Simulation summary

Sn2AgScO6 in I-42m | PBE (remark: doubtful: it includes the strain energy of another functional's geometry) | formation energy per atom: -1.56 eV per atom
SnAlCu in I4mm | r2SCAN+D3(BJ) (remark: doubtful: it includes the strain energy of another functional's geometry) | formation energy per atom: 0.17 eV per atom